Simulation summary

a collision-limit estimate on ωB97M(2)//PBE0-D3(BJ) run on gas-phase reaction Zr(OH)4 → Zr(OH)3 + OH (remark: not checked against measurements) finished: log10 of an upper bound on the high-pressure rate constant in s⁻¹ (200 °C) = -40.6, log10 of an upper bound on the high-pressure rate constant in s⁻¹ (300 °C) = -30.7, log10 of an upper bound on the high-pressure rate constant in s⁻¹ (400 °C) = -23.8
LDA on r2SCAN+rVV10 geometries run on a shorted capacitor of tetragonal (P4mm) PbTiO3 (001) between SrO-ended SrRuO3(001) electrodes, 9 cation planes thick, ending in TiO2, cubic perovskite SrRuO3 strained to fit the film, abrupt single-domain model, polarity named as it started (remark: the same calculation in HSE06 missed its lab check; the film is so thin that its interfaces distort its middle; the film lost most of its polarization as it relaxed; sensitive to spin) finished: electron barrier (interface that the polarization points away from) = 0.47 eV, electron barrier (interface that the polarization points toward) = 0.44 eV, hole barrier (interface that the polarization points away from) = 0.95 eV, hole barrier (interface that the polarization points toward) = 0.98 eV
DFT-HSE06 run on cubic BAs (F-43m), Co on B's site (remark: a charge may not be stable; this method missed its lab check) finished: highest stable charge = 1 e
PBE0-D3(BJ) run on gas-phase reaction AlCl2(OEt) → AlCl(OEt) + Cl finished: Al-Cl distance to the leaving ligand in the reactant = 2.080 Å, total Wiberg-Mayer bond order to the leaving ligand = 0.94, relaxed force constant of the bond that breaks = 269 N/m, Bader charge on the leaving ligand in the reactant = -0.81 e, electronic dissociation energy to unrelaxed fragments = 485 kJ/mol
PBEsol on HSE06 geometries run on diamond cubic Si (Fd-3m), interstitial Fe next to interstitial H, charge 0, spin 3/2, about Cs symmetry, nucleus: Fe with 9 Si at 2.39 to 2.88 Å, part of the defect and with the most spin (remark: transition-metal guests' couplings missed their lab check; the orbital term is left out, and may be large) finished: isotropic ⁵⁷Fe hyperfine coupling a = -9.92 MHz, axial ⁵⁷Fe hyperfine coupling b (A∥ = a + 2b) = -1.32 MHz
r2SCAN+rVV10//rev-vdW-DF2 run on CHC(CF2)O on the (111) surface of copper (remark: the same calculation in rev-vdW-DF2 missed its lab check) finished: formation energy (against CH4(g), H2O(g), HF(g) and H2(g)) = 6.86 eV
harmonic transition-state theory on rev-vdW-DF2 run on HCOOH* dissociation to HCOO* and H* on the Ru(0001) surface with 1.9 preadsorbed EtCp ligands per nm², in-plane cell area 1.59 nm² (remark: this method missed its lab check on clean surfaces' barriers) finished: log10 of the forward rate constant in s⁻¹ (200 °C) = 13.0, log10 of the forward rate constant in s⁻¹ (300 °C) = 13.1, log10 of the forward rate constant in s⁻¹ (400 °C) = 13.1, log10 of the backward rate constant in s⁻¹ (300 °C, per site at unit coverages) = 1.5
r2SCAN+rVV10 run on initially bare α-quartz SiO2(0001), closed by siloxane bridges, after replacing 2.8 O per nm² by 2 F each, 1.44 nm² cell (remark: a rebuilt layer, which a real surface needn't reach) finished: mean Bader charge (added F bonded to 1 Si) = -0.86 e, mean F-Si bond length (added F bonded to 1 Si) = 1.568 Å
B2GP-PLYP-D3(BJ)//ωB97X-D3(BJ) run on gas-phase dissociative electron attachment e⁻ + InCl2(dmae) → InCl2 + dmae⁻, dmae: 2-dimethylaminoethoxo (remark: not checked against measurements) finished: thermochemical threshold energy at 0 K = 2.36 eV
r2SCAN+rVV10 with PBEsol's Born charges and ε∞ run on a (110) superlattice of perovskite SrTiO3 and CaZrO3, 1 and 1 cation planes in turn, stress-free, space group Ccc2, pseudocubic axes a ≤ b, single domain at 0 K and fixed strain (remark: this method missed its lab check; the cell is polar, so this may be a frozen ferroelectric's response; omits the quantum motion that keeps real SrTiO3 non-polar) finished: mean static permittivity = 38.3, static permittivity normal to the layers = 48.5, static permittivity along a = 45.8, static permittivity along b = 45.8, static permittivity along c = 23.4
RPBE on r2SCAN geometries run on tetragonal MoSi2 (I4/mmm, No. 139), vacancy-mediated titanium diffusion, replacing molybdenum, with a molybdenum-site vacancy as its partner (remark: not checked against measurements; a structure wasn't relaxed in its final electronic state; an upper bound; activation energies built on it missed their lab check) finished: migration barrier (within the (001) plane) = 5.72 eV, upper bound on the migration barrier (in all three dimensions) = 8.29 eV, top of the highest hop in which the guest moves (above the lowest guest-vacancy pair) = 4.21 eV
B3LYP-D4/C-PCM with 12 explicit outer waters run on aqueous [RuO(O2)(OH)2(H2O)], trigonal bipyramidal, triplet, ligand bound by 1 O; ligand, in any protonation state: peroxide (remark: a ligand is largely a radical, so the oxidation state is only formal) finished: mean bond length from Ru to the ligand's O = 2.037 Å, mean bond length from Ru to oxo = 1.692 Å, mean bond length from Ru to hydroxide = 1.868 Å, mean bond length from Ru to water = 2.114 Å, number of hydrogen bonds donated to the outer waters = 4, number of hydrogen bonds accepted from the outer waters = 2